the first intermediate in the aqueous cleavage of the Si-P bond of SiF3-PH2 (a cluster model of phosphorus-doped silicon) by HF, 3 further explicit waters, etchant at 1 mol/L, associative path; at this point: adduct; ωB97M-V/SMD//B3LYP-D4; Si-P Wiberg bond order (bond to the leaving group) 0.90; intrinsic atomic orbital charge on the central Si 1.78 e; intrinsic atomic orbital charge on the leaving P -0.21 e